Simulation summary

FeSCl7 in P21/c; r²SCAN+U+rVV10; mean atomic volume 28 Å³ per atom